DFT results

We ran r²SCAN on La3Co4Zn2 (C2/m) and found that its Zn 3d PDOS per atom integrated over occupied states is 9.9 and its EF-referenced center of mass of the occupied Zn 3d partial DOS is -7.30 eV.

We ran r2SCAN+U on ZnNi2SbO6 (R3) and found that its formation energy per atom is -1.41 eV atom⁻¹.

We ran r²SCAN on Nb4GeB2As (P-6m2) and found that its R(450 nm) is 45 %, its R(550 nm) is 46 %, its R(633 nm) is 51 % and its R(650 nm) is 52 %.

We ran r2SCAN + SOC on Y2MnCo3 (P63/mmc) and found that its magnetocrystalline anisotropy energy per unit volume is 0.66 MJ/m³, its magnetocrystalline energy is 0.10 meV per magnetic atom, its magnetocrystalline anisotropy field μ₀H_A is 2.1 T, its magnetic hardness parameter κ is 1.13, its upper limit of the energy product is 129 kJ/m³ and its spin magnetization is 0.81 T.